crystal & symmetry & case & functional & result \\
\hline
TaMoCo5Cu & P4/mmm & - & r2SCAN+SOC & DOS near E$_F$ (about ±0.2 eV) 0.324 states/eV per atom; largest atomic spin magnetic moment 0.971 μ_B; maximum absolute local orbital moment 0.031 μ_B \\
SrIrPd & Imma & - & DFT-HSE06 & DOS near E$_F$ (about ±0.2 eV) 0.357 states/eV per atom; G$_{Hill}$ 48.54 GPa; E$_{VRH}$ 127.8 GPa; Poisson's ratio from the Hill-averaged bulk and shear moduli 0.316; longitudinal wave velocity of the polycrystalline aggregate 4.066 km s⁻¹; aggregate shear-wave velocity V$_S$ 2.108 km s⁻¹ \\
AlInSc$_4$Si$_4$ & P4/m & +2.25% shear deformation between [110] and [001] & DFT-r2SCAN & DOS near E$_F$ (about ±0.2 eV) 0.334 states/eV per atom; strain-induced change in total energy 2.562 meV per atom; shear stress 2.030 GPa \\
BiTiZr$_2$ & Cmcm & -2.25% axial strain along [001] at fixed cross-section & WC & DOS near E$_F$ (about ±0.2 eV) 1.043 states/eV per atom \\
Ni$_2$Se$_3$ & R$\bar{3}$m & fixed Pd$_2$Se$_3$ cell & rVV10 & DOS near E$_F$ (about ±0.2 eV) 0.763 states/eV per atom \\
Al$_4$Fe$_3$Mn$_2$ & P$\bar{3}$m1 & P = 4 GPa & WC & DOS near E$_F$ (about ±0.2 eV) 0.840 states/eV per atom; spin polarization P close to the Fermi level -25.84 %; largest atomic spin magnetic moment 1.635 μ_B \\
AuCu$_2$Sn$_4$ & C2/m & - & r2SCAN+SOC & DOS near E$_F$ (about ±0.2 eV) 0.368 states/eV per atom \\
Au$_3$Co$_2$Ti$_3$ & P$\bar{6}$2m & - & AM05 & DOS near E$_F$ (about ±0.2 eV) 0.765 states/eV per atom \\
Fe$_2$Ni$_3$V & P4/mmm & +1.6% (001) biaxial strain & DFT-PBEsol & DOS near E$_F$ (about ±0.2 eV) 0.803 states/eV per atom; spin polarization P close to the Fermi level -15.53 %; largest atomic spin magnetic moment 2.533 μ_B; ⟨σ$_∥$⟩ (tension positive) 4.438 GPa \\
C$_3$Hf$_5$P$_2$ & R$\bar{3}$m & - & DFT-HSE06 & DOS near E$_F$ (about ±0.2 eV) 0.237 states/eV per atom \\
CNNbTa & R$\bar{3}$m & uniaxial strain ε = +1.2% along [0001] & DFT-PBEsol & DOS near E$_F$ (about ±0.2 eV) 0.293 states/eV per atom; strain-induced change in total energy 1.804 meV per atom; uniaxial stress (tension positive) 4.697 GPa \\
LiGa6Al & P4/mmm & at 10 GPa & DFT-r2SCAN & DOS near E$_F$ (about ±0.2 eV) 0.306 states/eV per atom \\